Calculations on PaKO3 (Pm-3m, No. 221) with r²SCAN (remark: no self-trapped carrier was found) yield a hole self-trapping energy of 0.00 eV. Calculations on MgZn2S3 (Cmc21) with r2SCAN+rVV10 (remark: no self-trapped carrier was found) yield a hole self-trapping energy of 0.00 eV. With r2SCAN+rVV10, we obtain for Pt3P2S8 (P-3m1, No. 164) (remark: no self-trapped carrier was found) a hole self-trapping energy of 0.00 eV. Calculations on Au2SiO3 (P212121, No. 19) with r²SCAN (remark: no self-trapped carrier was found) yield a hole self-trapping energy of 0.00 eV. With r²SCAN, we obtain for CuBSeS (I212121, No. 24) (remark: no self-trapped carrier was found) a hole self-trapping energy of 0.00 eV. Calculations on AlZn2CuSe4 (I-42m, No. 121) with r2SCAN+rVV10 (remark: no self-trapped carrier was found) yield a hole self-trapping energy of 0.00 eV. Calculations on SbTe2F6 (P-1) with r2SCAN+rVV10 (remark: no self-trapped carrier was found) yield a hole self-trapping energy of 0.00 eV. With r2SCAN+rVV10, we obtain for HfSr2S4 (Pbam, No. 55) (remark: no self-trapped carrier was found) a hole self-trapping energy of 0.00 eV. With r²SCAN, we obtain for WZr3N6 (Ia-3, No. 206) (remark: no self-trapped carrier was found) a hole self-trapping energy of 0.00 eV. Calculations on Cd3TeS2 (Cmc21, No. 36) with r²SCAN (remark: no self-trapped carrier was found) yield a hole self-trapping energy of 0.00 eV. Calculations on Ga2Sr3O6 (R3c, No. 161) with r²SCAN yield a hole self-trapping energy of 0.895 eV and a depth of the self-trapped hole's level of 2.20 eV. With r2SCAN+rVV10, we obtain for ordered Mg0.5Zn0.5Se (P-4m2, No. 115) (remark: no self-trapped carrier was found) a hole self-trapping energy of 0.00 eV. With r²SCAN, we obtain for CaAl2O4 (P21) a hole self-trapping energy of 1.066 eV and a depth of the self-trapped hole's level of 2.56 eV. Calculations on MgGa2GeN4 (Pmn21) with r²SCAN (remark: no self-trapped carrier was found) yield a hole self-trapping energy of 0.00 eV. Calculations on Ba3SiI2 (Fddd, No. 70) with r2SCAN+rVV10 (remark: no self-trapped carrier was found) yield a hole self-trapping energy of 0.00 eV. With r²SCAN, we obtain for Ti2Sn3O10 (P42/mnm) a hole self-trapping energy of 0.379 eV and a depth of the self-trapped hole's level of 1.50 eV. Calculations on ordered Mg0.5Zn0.5S (P-4m2, No. 115) with r2SCAN+rVV10 (remark: no self-trapped carrier was found) yield a hole self-trapping energy of 0.00 eV. Calculations on MgCu2SiSeS3 (Pmn21, No. 31) with r²SCAN (remark: no self-trapped carrier was found) yield a hole self-trapping energy of 0.00 eV. With r²SCAN, we obtain for chalcopyrite lithium selenoindate (remark: no self-trapped carrier was found) a hole self-trapping energy of 0.00 eV. With r²SCAN, we obtain for Al5O9B (Cmc21, No. 36) a hole self-trapping energy of 1.17 eV and a depth of the self-trapped hole's level of 2.64 eV. Calculations on In2ZnGeN4 (Pmn21, No. 31) with r²SCAN (remark: no self-trapped carrier was found) yield a hole self-trapping energy of 0.00 eV. Calculations on scandium metaphosphate (ScP3O9) (P-1, No. 2) with r²SCAN yield a hole self-trapping energy of 1.17 eV and a depth of the self-trapped hole's level of 2.81 eV. Calculations on ZnNdRbSe3 (Cmcm, No. 63) with r²SCAN (remark: no self-trapped carrier was found) yield a hole self-trapping energy of 0.00 eV. With r²SCAN, we obtain for Ti3K2O7 (P21/m, No. 11) a hole self-trapping energy of 0.82 eV, a depth of the self-trapped hole's level of 2.09 eV and a depth of the level of a hole self-trapped on O of 2.09 eV.